First-principles data

According to r2SCAN, monoclinic Cd<sub>2</sub>HgZnTeSe<sub>2</sub>S (Pm, No. 6) has a computed band gap of 0.46 eV. At the PET-OMat-S (machine-learned potential) level, orthorhombic HfPSe (Immm, No. 71) (remark: without LO-TO splitting) shows an ω<sub>max</sub>(Γ) of 340 cm-1. According to HSE06, tetragonal Nb<sub>3</sub>Mo<sub>2</sub>Co (P4/mmm, No. 123) has an electronic DOS in a window of about ±0.2 eV centered on the Fermi energy of 0.527 states/eV per atom, an isotropic shear modulus μ (Hill approximation) of 55.36 GPa, a Young's modulus (Voigt–Reuss–Hill average) of 153.4 GPa, a C11 of 396.3 GPa, a C12 of 163.2 GPa and a C13 of 121.9 GPa. According to HSE12s, monoclinic BaSrBi<sub>2</sub>O<sub>2</sub>S<sub>3</sub> (Cm, No. 8) (remark: doubtful) has an effective mass of electrons of 0.44 m_e. At the r2SCAN level, rhombohedral CaTiO<sub>3</sub> (R-3, No. 148) shows a D<sub>calc</sub> of 3.705 g/cm³, a nearest-neighbor distance averaged over all atoms of 1.969 Å, an a of 5.296 Å, a unit-cell edge length c of 15.05 Å and a mean separation ⟨d⟩ between calcium and its 6 closest neighbors of 2.355 Å. As measured, CaTiO3 (perovskite, Pnma) has a density of 4.05 g/cm³ (synthetic). At the SG4 level, beta-CoGa (uniaxial strain ε = +2% along [001]) shows a computed band gap of 0.00 eV. At the HSE06 level, monoclinic Ba<sub>2</sub>LaNbO<sub>6</sub> (C2/m, No. 12) (uniaxial strain ε = +2% along [100]) shows an a of 10.71 Å, a b-axis length of 6.059 Å, a unit-cell edge length c of 6.170 Å, a D<sub>calc</sub> of 6.183 g/cm³, a nearest-neighbor distance averaged over all atoms of 2.171 Å and a d<sub>min</sub>(La–first shell) of 2.376 Å. According to r2SCAN, orthorhombic Nb<sub>6</sub>Cu<sub>3</sub>Ag (Amm2, No. 38) has a mean separation ⟨d⟩ between silver and its 14 closest neighbors of 2.933 Å. According to LDA, tetragonal LiZn<sub>2</sub>GaS<sub>4</sub> (I-42m, No. 121) (at p = 10 GPa) has an average volume per atom of 16.8 Å³ per atom. At the HSE06 level, rhombohedral Al<sub>2</sub>CO (R-3m, No. 166) shows a computed lowest direct band-gap energy E<sub>dir</sub> of 1.764 eV. According to CHGNet 0.3.0 (machine-learned potential), VCo (P21/m) has a frequency of the lowest Γ-point optical mode (negative values denote imaginary frequencies) of 81.07 cm-1. At the PET-MAD-S 1.6 (machine-learned potential) level, FeSi-type RuSi (P213) (-0.5% uniaxial strain along [110]) shows a frequency of the lowest Γ-point optical mode (negative values denote imaginary frequencies) of 135.6 cm-1.